Calculated properties

According to r²SCAN+rVV10, the (001) surface of AcCdAsSe (space group Pmmn) has a surface energy per unit area of 0.67 J/m2.

According to r²SCAN+rVV10, a (001) slab of tetragonal Ba5BeB2N6 (space group I4/mmm, No. 139) has a surface energy per unit area of 0.77 J/m2.

At the DFT (r2SCAN) level, a (110) slab of tetragonal RbGaSe2 (space group I4/mcm, No. 140) (remark: may be polar) shows a surface energy per unit area of 0.95 J/m2.

At the DFT (r2SCAN) level, a (001) slab of tetragonal TbTiSi (space group P4/nmm, No. 129) shows a surface energy per unit area of 0.79 J/m2.